DFT results

rhombohedral ordered K0.2Na0.8Br (space group R-3m, #166) | PBEsol | static dielectric constant ε_0 6.4
delafossite CuYO2 (space group R-3m, #166) | r2SCAN | static dielectric constant ε_0 10.3
Cs2PdTe2 (space group Immm) | PBEsol (remark: doubtful) | static dielectric constant ε_0 10.8
Na2La4Ta2S11O (space group P1) | r2SCAN | static dielectric constant ε_0 26.6
trigonal Ga3Ba3Ge2SbO14 (space group P321, #150) | PBEsol | static dielectric constant ε_0 11.8
tetragonal AlInZnTe4 (space group I-4, #82) | PBEsol (remark: doubtful) | static dielectric constant ε_0 12.3
CdBe3SeTe3 (space group Amm2) | PBEsol+D3(BJ) | static dielectric constant ε_0 9.2
rhombohedral CuYS2 (space group R-3m, #166) | r2SCAN | static dielectric constant ε_0 9.5
monoclinic ordered CuZn0.5Cd0.5VO4 (space group C2/m, #12) | r2SCAN (remark: doubtful: two programs disagree under PBEsol) | static dielectric constant ε_0 16.7
β-Ge3N4 (space group P6_3/m, #176), at 15 GPa | r²SCAN+D3(BJ)-ATM | static dielectric constant ε_0 9.6; vs measured: Ge3N4 (phase not stated): static permittivity 6.5 (film)
tetragonal ordered Ba0.5Ca0.5WO4 (space group I-4, #82) | r2SCAN | static dielectric constant ε_0 10.8
RbTaF6 (space group Fm-3m), +2% uniaxial strain along [001], other dimensions held | PBEsol | static dielectric constant ε_0 3.8
cubic CaHe2HfF6 (space group Fm-3m, #225) | r2SCAN | static dielectric constant ε_0 5.3
SrCaNI (space group P-3m1), -1.5% biaxial strain in the (0001) plane, other dimensions held | PBEsol | static dielectric constant ε_0 14.8
KIrSe2 (space group R3m) | PBEsol (remark: doubtful) | static dielectric constant ε_0 12.4
monoclinic PtLi2O3 (space group C2/m, #12), +1.5% uniaxial strain along [100] | PBEsol | static dielectric constant ε_0 21.5
monoclinic Cu2AgFrSe2 (space group C2/m, #12), +2% biaxial strain in the (010) plane, other dimensions held | PBEsol | static dielectric constant ε_0 7.6
monoclinic Nb2InLuO8 (space group Cm, #8) | PBEsol | static dielectric constant ε_0 24.8
tetragonal ordered LiIn0.5Ga0.5Se2 (space group I-4, #82), at 8 GPa | r2SCAN | static dielectric constant ε_0 7.9
SrAl4O7 (space group C2/c) | r2SCAN | static dielectric constant ε_0 7.2
trigonal K2CsI3 (space group P-3m1, #164), on the lattice of RbK2I3 | PBEsol | static dielectric constant ε_0 5.2
hexagonal CdS, +1% uniaxial strain along [0001] | AM05 (remark: doubtful) | static dielectric constant ε_0 9.7; vs measured: unstrained CdS (P63mc): static permittivity 9.5 (single crystal, surface-wave substrate)
monoclinic SnK2SeTe (space group P2_1/m, #11) | PBEsol (remark: doubtful) | static dielectric constant ε_0 13.6
trigonal ordered LiTaSe0.5S1.5 (space group P3m1, #156), +0.75% uniaxial strain along [1-100] | r2SCAN | static dielectric constant ε_0 14.3